Computed values

We ran hybrid DFT (HSE06) on Cr₂TiNbHf₂N₆ [C2] (remark: doubtful: the cell and its end members may not have kept one structure) and found that its energy of mixing from CrTiHfN3 and CrNbHfN3 in the Imm2 structure is -28.22 meV/atom.